harmonic transition-state theory on RPBE//rev-vdW-DF2 run on the reaction Ir(CH2CHCHCH2)(Cp)* → Ir(CH2CHCCH2)(Cp)* + H* on Ir(111) (remark: the reactant is unbound in this method, so this means little) finished: log10 of the forward rate constant in s⁻¹ (200 °C) = 10.4, log10 of the forward rate constant in s⁻¹ (300 °C) = 11.0, log10 of the forward rate constant in s⁻¹ (400 °C) = 11.4
harmonic transition-state theory on r2SCAN+rVV10//rev-vdW-DF2 run on decomposition of chemisorbed or physisorbed SiH3CH2CHCH2 to surface-bound SiH2CH2CHCH2 and H on Co/Si-terminated CoSi(100) (remark: the same calculation in rev-vdW-DF2 missed its lab check on barriers; the barrier may be too low, as DFT didn't follow the whole path; it probably has a faster way to split; the slab's lower magnetic state isn't used) finished: log10 of the forward rate constant in s⁻¹ (200 °C) = 11.2, log10 of the forward rate constant in s⁻¹ (300 °C) = 11.4, log10 of the forward rate constant in s⁻¹ (400 °C) = 11.6, log10 of the backward rate constant in s⁻¹ (300 °C, per site at unit coverages) = 6.5, log10 of the reaction probability per collision from the gas (300 °C) = 0.0
harmonic transition-state theory on r2SCAN+rVV10//rev-vdW-DF2 run on dissociation of adsorbed CO into adsorbed C and O atoms on Ru(0001) with 5.9 preadsorbed CO per nm², simulation cell of 1.02 nm² in the surface plane (remark: the same calculation in rev-vdW-DF2 missed its lab check on clean surfaces' barriers) finished: log10 of the forward rate constant in s⁻¹ (200 °C) = -9.2, log10 of the forward rate constant in s⁻¹ (300 °C) = -5.5, log10 of the forward rate constant in s⁻¹ (400 °C) = -2.9, log10 of the backward rate constant in s⁻¹ (300 °C, per site at unit coverages) = -6.6
harmonic transition-state theory on RPBE//rev-vdW-DF2 run on the reaction cyclo[CH(SiH2)CHCHCHCH]* → (Cp)* + SiH2* on Si-terminated MnP-type RhSi(011) (axes b < a < c) finished: log10 of the forward rate constant in s⁻¹ (200 °C) = 6.9, log10 of the forward rate constant in s⁻¹ (300 °C) = 8.2, log10 of the forward rate constant in s⁻¹ (400 °C) = 9.1, log10 of the backward rate constant in s⁻¹ (300 °C, per site at unit coverages) = 9.5
harmonic transition-state theory on r2SCAN+rVV10//rev-vdW-DF2 run on MoF5(a) + H(a) → MoF4(a) + HF(a) on tetragonal MoSi2(112) (Si-terminated) (remark: the same calculation in rev-vdW-DF2 missed its lab check on barriers; only an estimate, as no saddle converged; further bonds break past the saddle) finished: log10 of the forward rate constant in s⁻¹ (200 °C, per site at unit coverages) = -6.5, log10 of the forward rate constant in s⁻¹ (300 °C, per site at unit coverages) = -2.9, log10 of the forward rate constant in s⁻¹ (400 °C, per site at unit coverages) = -0.4, log10 of the backward rate constant in s⁻¹ (300 °C, per site at unit coverages) = 6.1
harmonic transition-state theory on RPBE//rev-vdW-DF2 run on reaction vtms* → Si(CH3)3* + CH2CH* on Cu(111), vtms: vinyltrimethylsilane, SiC5H12 (remark: the reactant is unbound in this method, so this means little) finished: log10 of the forward rate constant in s⁻¹ (200 °C) = -0.5, log10 of the forward rate constant in s⁻¹ (300 °C) = 1.6, log10 of the forward rate constant in s⁻¹ (400 °C) = 3.2
harmonic transition-state theory on optB88-vdW//rev-vdW-DF2 run on reaction cyclo[C(CH2CH3)(O)CHCHCHCHCH]* → PhEt* + O* on Mo(110), PhEt: ethylbenzene (remark: the same calculation in rev-vdW-DF2 missed its lab check on barriers) finished: log10 of the forward rate constant in s⁻¹ (200 °C) = 12.1, log10 of the forward rate constant in s⁻¹ (300 °C) = 12.3, log10 of the forward rate constant in s⁻¹ (400 °C) = 12.4, log10 of the backward rate constant in s⁻¹ (300 °C, per site at unit coverages) = -5.0
harmonic transition-state theory on RPBE//rev-vdW-DF2 run on reaction Rh(cod)(Cp)* → Rh(cod)* + (Cp)* on Rh(111) precovered with 5.1 O per nm², 1.57 nm² cell, cod: 1,5-cyclooctadiene (remark: the saddle is mainly another motion than the bond's breaking; may be too fast, as any rise to the separated fragments isn't counted; the reactant is unbound in this method, so this means little) finished: log10 of the forward rate constant in s⁻¹ (200 °C) = 6.0, log10 of the forward rate constant in s⁻¹ (300 °C) = 7.1, log10 of the forward rate constant in s⁻¹ (400 °C) = 7.8
harmonic transition-state theory on RPBE//rev-vdW-DF2 run on the reaction AlFI3* → AlFI2* + I* on Al/Ir-terminated IrAl(110) (remark: a bond is so stretched that an adsorbate may be little more than its pieces; the saddle has no imaginary mode on a rigid slab; the barrier may be too low, as DFT didn't follow the whole path) finished: log10 of the forward rate constant in s⁻¹ (200 °C) = 12.0, log10 of the forward rate constant in s⁻¹ (300 °C) = 12.0, log10 of the forward rate constant in s⁻¹ (400 °C) = 12.1
harmonic transition-state theory on optB88-vdW//rev-vdW-DF2 run on reaction Ni(dmap)* → Ni(CH3N(CH3)CH2C(CH3)O)* + H* on Ni-terminated δ-Ni2Si(100) (axes b < a < c), dmap: 1-dimethylamino-2-propoxide (remark: the same calculation in rev-vdW-DF2 missed its lab check on barriers) finished: log10 of the forward rate constant in s⁻¹ (200 °C) = 5.8, log10 of the forward rate constant in s⁻¹ (300 °C) = 7.2, log10 of the forward rate constant in s⁻¹ (400 °C) = 8.2, log10 of the backward rate constant in s⁻¹ (300 °C, per site at unit coverages) = 9.6
harmonic transition-state theory on r2SCAN+rVV10//rev-vdW-DF2 run on surface reaction Ti(C2H5)Br3(a) → TiBr3(a) + C2H5(a) over Al-terminated TiAl(110) (γ phase) (remark: the same calculation in rev-vdW-DF2 missed its lab check on barriers; the slab's lower magnetic state isn't used) finished: log10 of the forward rate constant in s⁻¹ (200 °C) = 6.1, log10 of the forward rate constant in s⁻¹ (300 °C) = 7.4, log10 of the forward rate constant in s⁻¹ (400 °C) = 8.4
harmonic transition-state theory on r2SCAN+rVV10//rev-vdW-DF2 run on the reaction CH4* → CH3* + H* on Al/Co-terminated CoAl(110) (remark: the same calculation in rev-vdW-DF2 missed its lab check on barriers; the slab's lower magnetic state isn't used) finished: log10 of the forward rate constant in s⁻¹ (200 °C) = 6.4, log10 of the forward rate constant in s⁻¹ (300 °C) = 7.1, log10 of the forward rate constant in s⁻¹ (400 °C) = 7.6, log10 of the backward rate constant in s⁻¹ (300 °C, per site at unit coverages) = 2.7, log10 of the reaction probability per collision from the gas (300 °C) = -4.4
harmonic transition-state theory on rev-vdW-DF2 run on the reaction HCOOH* → CHOH* + O* on Co(0001) (remark: this method missed its lab check on barriers; the barrier may be far too high, as the path may not begin at the reactant's lowest pose) finished: log10 of the forward rate constant in s⁻¹ (200 °C) = 4.2, log10 of the forward rate constant in s⁻¹ (300 °C) = 5.6, log10 of the forward rate constant in s⁻¹ (400 °C) = 6.5, log10 of the backward rate constant in s⁻¹ (300 °C, per site at unit coverages) = 3.9, log10 of the reaction probability per collision from the gas (300 °C) = -5.3
harmonic transition-state theory on rev-vdW-DF2 run on WOI2* → WOI* + I* on the Si-terminated tetragonal WSi2(112) surface (remark: this method missed its lab check on barriers; the surface itself rearranges; no saddle, as the path falls straight to the products) finished: log10 of the forward rate constant in s⁻¹ (200 °C) = 13.0, log10 of the forward rate constant in s⁻¹ (300 °C) = 13.1, log10 of the forward rate constant in s⁻¹ (400 °C) = 13.1
harmonic transition-state theory on optB88-vdW//rev-vdW-DF2 run on reaction Zr(cyclo[CCHCHCHCH])(N(CH3)2)3* → Zr(N(CH3)2)3* + cyclo[CCHCHCHCH]* on Si-terminated ZrSi2(021) (axes c < a < b) (remark: the same calculation in rev-vdW-DF2 missed its lab check on barriers) finished: log10 of the forward rate constant in s⁻¹ (200 °C) = 2.0, log10 of the forward rate constant in s⁻¹ (300 °C) = 4.1, log10 of the forward rate constant in s⁻¹ (400 °C) = 5.6, log10 of the backward rate constant in s⁻¹ (300 °C, per site at unit coverages) = 3.0
harmonic transition-state theory on RPBE//rev-vdW-DF2 run on elementary step SiCl3OH* + * → SiCl3* + OH* on Si-terminated Mo3Si(110) (remark: the barrier may be too low, as DFT didn't follow the whole path; DFT didn't follow the whole path; the reactant is unbound in this method, so this means little) finished: log10 of the forward rate constant in s⁻¹ (200 °C) = 5.5, log10 of the forward rate constant in s⁻¹ (300 °C) = 6.6, log10 of the forward rate constant in s⁻¹ (400 °C) = 7.4
harmonic transition-state theory on optB88-vdW//rev-vdW-DF2 run on the reaction SiCl3I* → SiCl3* + I* on Si-terminated CoSi2(111) (remark: the same calculation in rev-vdW-DF2 missed its lab check on barriers) finished: log10 of the forward rate constant in s⁻¹ (200 °C) = 6.6, log10 of the forward rate constant in s⁻¹ (300 °C) = 7.7, log10 of the forward rate constant in s⁻¹ (400 °C) = 8.4, log10 of the backward rate constant in s⁻¹ (300 °C, per site at unit coverages) = -3.2, log10 of the reaction probability per collision from the gas (300 °C) = -4.2
harmonic transition-state theory on rev-vdW-DF2 run on surface step cyclo[CH2CH2CH2CH2CH2CH2CHCH]* → cyclo[CH2CH2CH2CHCH2CH2CHCH]* + H* on the Al-terminated θ-CuAl2(001) surface (remark: this method missed its lab check on barriers) finished: log10 of the forward rate constant in s⁻¹ (200 °C) = -6.0, log10 of the forward rate constant in s⁻¹ (300 °C) = -2.8, log10 of the forward rate constant in s⁻¹ (400 °C) = -0.5, log10 of the backward rate constant in s⁻¹ (300 °C, per site at unit coverages) = 0.9, log10 of the reaction probability per collision from the gas (300 °C) = -10.6
harmonic transition-state theory on r2SCAN+rVV10//rev-vdW-DF2 run on the reaction CH3CO* → CH3C* + O* on Al-terminated RuAl(100) (remark: the same calculation in rev-vdW-DF2 missed its lab check on barriers) finished: log10 of the forward rate constant in s⁻¹ (200 °C) = 4.4, log10 of the forward rate constant in s⁻¹ (300 °C) = 5.8, log10 of the forward rate constant in s⁻¹ (400 °C) = 6.7, log10 of the backward rate constant in s⁻¹ (300 °C, per site at unit coverages) = 8.5
harmonic transition-state theory on RPBE//rev-vdW-DF2 run on AlH2Cl(ads) → AlH2(ads) + Cl(ads) on Al-terminated Al3Ta(110) finished: log10 of the forward rate constant in s⁻¹ (200 °C) = 6.7, log10 of the forward rate constant in s⁻¹ (300 °C) = 7.8, log10 of the forward rate constant in s⁻¹ (400 °C) = 8.6, log10 of the backward rate constant in s⁻¹ (300 °C, per site at unit coverages) = 12.1, log10 of the reaction probability per collision from the gas (300 °C) = 0.0
harmonic transition-state theory on rev-vdW-DF2 run on reaction Rh(CH3CH(CH2)CH3)(PF3)2* → Rh(CH3C(CH2)CH3)(PF3)2* + H* on Al/Rh-terminated RhAl(110) (remark: this method missed its lab check on barriers; further bonds break past the saddle) finished: log10 of the forward rate constant in s⁻¹ (200 °C) = 9.3, log10 of the forward rate constant in s⁻¹ (300 °C) = 10.1, log10 of the forward rate constant in s⁻¹ (400 °C) = 10.6
harmonic transition-state theory on RPBE//rev-vdW-DF2 run on scission of CH2NH2* into CHNH2* and H* on the (011) face of PtSi terminated by Si (axes b < a < c) finished: log10 of the forward rate constant in s⁻¹ (200 °C) = 2.8, log10 of the forward rate constant in s⁻¹ (300 °C) = 4.7, log10 of the forward rate constant in s⁻¹ (400 °C) = 6.1, log10 of the backward rate constant in s⁻¹ (300 °C, per site at unit coverages) = 3.9
harmonic transition-state theory on rev-vdW-DF2 run on the reaction Mo(NH)F2* + H* → Mo(NH)F* + HF* on Mo/N-terminated β-Mo2N(001) (remark: this method missed its lab check on barriers) finished: log10 of the forward rate constant in s⁻¹ (200 °C, per site at unit coverages) = -2.8, log10 of the forward rate constant in s⁻¹ (300 °C, per site at unit coverages) = 0.1, log10 of the forward rate constant in s⁻¹ (400 °C, per site at unit coverages) = 2.1, log10 of the backward rate constant in s⁻¹ (300 °C, per site at unit coverages) = 11.9
harmonic transition-state theory on rev-vdW-DF2 run on decomposition of chemisorbed or physisorbed Al(C2H5)2Br to surface-bound Al(C2H5)2 and Br on Al/Sc-terminated Al3Sc(111) (remark: this method missed its lab check on barriers; an earlier saddle may be higher; no saddle was found on the path) finished: log10 of the forward rate constant in s⁻¹ (200 °C) = 13.0, log10 of the forward rate constant in s⁻¹ (300 °C) = 13.1, log10 of the forward rate constant in s⁻¹ (400 °C) = 13.1, log10 of the backward rate constant in s⁻¹ (300 °C, per site at unit coverages) = 11.8, log10 of the reaction probability per collision from the gas (300 °C) = 0.0
harmonic transition-state theory on optB88-vdW//rev-vdW-DF2 run on reaction Ni(EtCp)* + H* → Ni* + EtCpH* on Ni/Si-terminated NiSi(111), EtCpH: 1-ethylcyclopentadiene (remark: the same calculation in rev-vdW-DF2 missed its lab check on barriers; the saddle is only one stage's, and another may be higher; DFT didn't follow the whole path) finished: log10 of the forward rate constant in s⁻¹ (200 °C, per site at unit coverages) = -8.7, log10 of the forward rate constant in s⁻¹ (300 °C, per site at unit coverages) = -4.8, log10 of the forward rate constant in s⁻¹ (400 °C, per site at unit coverages) = -2.0, log10 of the backward rate constant in s⁻¹ (300 °C, per site at unit coverages) = -0.3
harmonic transition-state theory on r2SCAN+rVV10//rev-vdW-DF2 run on the reaction SiClF* → SiCl* + F* on Si-terminated NiSi2(111) (remark: the same calculation in rev-vdW-DF2 missed its lab check on barriers) finished: log10 of the forward rate constant in s⁻¹ (200 °C) = 6.4, log10 of the forward rate constant in s⁻¹ (300 °C) = 7.4, log10 of the forward rate constant in s⁻¹ (400 °C) = 8.2, log10 of the backward rate constant in s⁻¹ (300 °C, per site at unit coverages) = 5.2
harmonic transition-state theory on optB88-vdW//rev-vdW-DF2 run on *Al(CH3CH(CH2)CH3)3Br + *TiBr3 → *Al(CH3CH(CH2)CH3)2Br + *Ti(CH3CH(CH2)CH3)Br3 over Al3Ti(110) (Al-terminated) (remark: the same calculation in rev-vdW-DF2 missed its lab check on barriers; the program warned about an electronic state) finished: log10 of the forward rate constant in s⁻¹ (200 °C, per site at unit coverages) = 5.3, log10 of the forward rate constant in s⁻¹ (300 °C, per site at unit coverages) = 6.4, log10 of the forward rate constant in s⁻¹ (400 °C, per site at unit coverages) = 7.3
harmonic transition-state theory on r2SCAN+rVV10//rev-vdW-DF2 run on SiH2Cl2* dissociation to SiHCl2* + H* over Si-terminated TiSi(210) (lattice constants b < c < a) (remark: the same calculation in rev-vdW-DF2 missed its lab check on barriers; it probably has a faster way to split) finished: log10 of the forward rate constant in s⁻¹ (200 °C) = 13.0, log10 of the forward rate constant in s⁻¹ (300 °C) = 13.0, log10 of the forward rate constant in s⁻¹ (400 °C) = 13.0, log10 of the backward rate constant in s⁻¹ (300 °C, per site at unit coverages) = 11.4, log10 of the reaction probability per collision from the gas (300 °C) = 0.0
harmonic transition-state theory on RPBE//rev-vdW-DF2 run on reaction CH3C(C)OH* → CH3C(C)O* + H* on Ru/Si-terminated CsCl-type RuSi(110) finished: log10 of the forward rate constant in s⁻¹ (200 °C) = 8.9, log10 of the forward rate constant in s⁻¹ (300 °C) = 9.7, log10 of the forward rate constant in s⁻¹ (400 °C) = 10.3, log10 of the backward rate constant in s⁻¹ (300 °C, per site at unit coverages) = 10.4
harmonic transition-state theory on rev-vdW-DF2 run on the reaction Ti(HCl)(NH2)* → Ti(NH2)* + HCl* on N/Ti-terminated TiN(100) (remark: this method missed its lab check on barriers; freeing the products takes more than this barrier; a reactant or product has no intact minimum) finished: log10 of the forward rate constant in s⁻¹ (200 °C) = 7.4, log10 of the forward rate constant in s⁻¹ (300 °C) = 8.4, log10 of the forward rate constant in s⁻¹ (400 °C) = 9.1
harmonic transition-state theory on RPBE//rev-vdW-DF2 run on step NH3* + F* → NH2* + HF* on NbSi2(10-12) with Si termination finished: log10 of the forward rate constant in s⁻¹ (200 °C, per site at unit coverages) = 1.2, log10 of the forward rate constant in s⁻¹ (300 °C, per site at unit coverages) = 3.2, log10 of the forward rate constant in s⁻¹ (400 °C, per site at unit coverages) = 4.6, log10 of the backward rate constant in s⁻¹ (300 °C, per site at unit coverages) = 6.4
harmonic transition-state theory on RPBE//rev-vdW-DF2 run on scission of SiClI* into SiCl* and I* on the (011) face of IrSi terminated by Si (axes b < a < c) (remark: no saddle, as the path falls straight to the products) finished: log10 of the forward rate constant in s⁻¹ (200 °C) = 9.6, log10 of the forward rate constant in s⁻¹ (300 °C) = 10.1, log10 of the forward rate constant in s⁻¹ (400 °C) = 10.5, log10 of the backward rate constant in s⁻¹ (300 °C, per site at unit coverages) = 8.4